Within RPBE + defect scattering theory, an O–vacancy defect pair (O_i–Vac_Al) in Al3Nb (niobium trialuminide) in I4/mmm, No. 139 (Al(2b) vacancy in the D0₂₂ phase) (remark: not checked against measurements; only the initial slope, as a whole at.% may add far less) is found to have a direction-averaged residual resistivity per atomic percent in the dilute limit of 478 μΩ cm per at.%.